{"compound": "tetragonal Na₂LaYF₈", "space_group": "I4̄m2", "method": "DFT-r2SCAN", "computed smallest direct gap [eV]": 7.43}
{"compound": "rhombohedral BaAuZn₂", "space_group": "R3m", "method": "DFT-r2SCAN", "distance between the nearest gold and zinc atoms [Å]": 2.62, "NN Zn–Zn separation [Å]": 2.65, "distance between the nearest barium and zinc atoms [Å]": 3.30}
{"compound": "tetragonal ScPt₆Al", "space_group": "P4/mmm", "method": "DFT-r2SCAN", "ε2^inter(3 eV)": 19, "ε2^inter(5 eV)": 9.4}
{"compound": "orthorhombic K₂ZrSe₃", "space_group": "Cmcm", "method": "r²SCAN + spin-orbit coupling", "spin splitting ΔEVB [meV]": 0.00, "VB spin-splitting coefficient α [eV Å]": 0.00, "spin splitting of the conduction band [meV]": 0.00, "coefficient α of the linear-in-k spin splitting in the conduction band [eV Å]": 0.00}
{"compound": "trigonal KNaHfBr₆", "space_group": "P3̄1c", "method": "r²SCAN+rVV10", "ΔE(VB1–VB2) [eV]": 0.00}
{"compound": "cubic Lu₂CdS₄", "space_group": "Fd3̄m", "method": "DFT-r2SCAN", "density of states effective mass for electrons [m0]": 0.26, "NC (300 K) [cm⁻³]": 3.3e+18, "energy offset of the second conduction band from the first [eV]": 1.16, "hole effective mass [m0]": 0.96, "m*_DOS,h [m0]": 2.4, "valence-band effective DOS at 300 K [cm⁻³]": 9.2e+19}
{"compound": "cubic Ba₂CoPaO₆", "space_group": "Fm3̄m", "method": "r²SCAN+U", "average atomic basin volume of barium from Bader analysis [Å^3]": 21.6, "average atomic basin volume of cobalt from Bader analysis [Å^3]": 7.5, "average atomic basin volume of protactinium from Bader analysis [Å^3]": 14.7, "average atomic basin volume of oxygen from Bader analysis [Å^3]": 12.5}
{"compound": "orthorhombic La₃Pt₂Cu₂Si₄", "space_group": "Immm", "method": "DFT-r2SCAN", "ε2^inter(3 eV)": 9.5, "ε2^inter(5 eV)": 8.2}
{"compound": "tetragonal HfTiMoRh", "space_group": "P4mm", "method": "DFT-r2SCAN", "reflectivity for light of wavelength 450 nm [%]": 52, "reflectivity for light of wavelength 550 nm [%]": 56, "reflectivity for light of wavelength 633 nm [%]": 58, "reflectivity for light of wavelength 650 nm [%]": 58}
{"compound": "tetragonal Mg₃₀MnNbO₃₂", "space_group": "P4/mmm", "method": "r²SCAN+U", "unsigned quadrupole coupling constant (QCC) of Nb [MHz]": 2.93, "highest nuclear quadrupole resonance frequency of niobium [MHz]": 0.488}
{"compound": "La2GaSn8", "space_group": "P4/mmm", "method": "DFT-r2SCAN", "density of states at the Fermi level [per eV per atom]": 0.53}
{"compound": "AgMn(SeO4)2", "space_group": "C2/m", "method": "DFT-r2SCAN", "energy above the ground-state hull [meV/atom]": 67, "E_coh per atom [eV/atom]": 3.72, "crystallographic density Dx [g/cm^3]": 4.62}
{"compound": "cubic manganese(IV) oxide", "space_group": "Fd3̄m", "method": "r²SCAN+U", "number of electrons in occupied 3d states per Mn atom": 4.8, "band center ε_3d − E_VBM of occupied Mn states [eV]": -3.65, "number of electrons in occupied 2p states per O atom": 4.8, "band center ε_2p − E_VBM of occupied O states [eV]": -2.63}
{"compound": "monoclinic LaYFe₂Si₄", "space_group": "Pm", "method": "DFT-r2SCAN", "single-crystal elastic constant C44 [GPa]": 76.1, "single-crystal elastic constant C55 [GPa]": 66.8, "single-crystal elastic constant C66 [GPa]": 67.9, "single-crystal elastic constant C15 [GPa]": -9.1, "single-crystal elastic constant C25 [GPa]": 18.8, "single-crystal elastic constant C35 [GPa]": -17.8}
{"compound": "tetragonal C₁₂H₁₂BBrCdN₈", "space_group": "P4/n", "method": "r²SCAN+rVV10", "average electron effective mass [m0]": 2.80}
{"compound": "monoclinic TaSbS₄", "space_group": "P2/m", "method": "r²SCAN+rVV10", "distance between the nearest tantalum and sulfur atoms [Å]": 2.43, "distance between the nearest antimony and sulfur atoms [Å]": 2.64}
{"compound": "tetragonal Sr₅Tl₃", "space_group": "I4/mcm", "method": "DFT-r2SCAN", "formation energy per atom [eV/atom]": -0.41}
{"compound": "rhombohedral MgCuAu₄Zn₂", "space_group": "R3̄m", "method": "DFT-r2SCAN", "ε2^inter(3 eV)": 7.3, "ε2^inter(5 eV)": 4.3}
{"compound": "monoclinic C₁₅H₂₀N₂O₃", "space_group": "Cc", "method": "r²SCAN+rVV10", "number of electrons in occupied 2p states per N atom": 3.2, "band center ε_2p − E_VBM of occupied N states [eV]": -5.44}
{"compound": "monoclinic IrPd₂Ga₈", "space_group": "C2/m", "method": "DFT-r2SCAN", "reflectivity for light of wavelength 450 nm [%]": 55, "reflectivity for light of wavelength 550 nm [%]": 58, "reflectivity for light of wavelength 633 nm [%]": 61, "reflectivity for light of wavelength 650 nm [%]": 62}
{"compound": "triclinic C₁₅H₁₆N₂O₄S", "space_group": "P1̄", "method": "r²SCAN+rVV10", "ΔE(VB1–VB2) [eV]": 0.00}
{"compound": "CrFe2Zn", "space_group": "Cmm2", "method": "DFT-r2SCAN", "real part of the dielectric function at 633 nm": -2.0, "optical dielectric constant (imaginary part, 633 nm)": 26}
{"compound": "tetragonal Ti₅AgZn₄", "space_group": "P4/mmm", "method": "DFT-r2SCAN", "remark": "metallic, and in good metals electrons carry most of the heat", "Pugh ratio (K/G)": 1.85, "longitudinal wave velocity [km s⁻¹]": 5.57, "transverse elastic wave velocity vt [km s⁻¹]": 3.12, "average sound velocity [km s⁻¹]": 3.47, "Debye temperature TD [K]": 413, "minimum phonon thermal conductivity [W/m·K]": 1.0}
{"compound": "Cu3(PO4)2", "space_group": "R3", "method": "r²SCAN+U", "total magnetic moment per atom [μ_B/atom]": 0.00}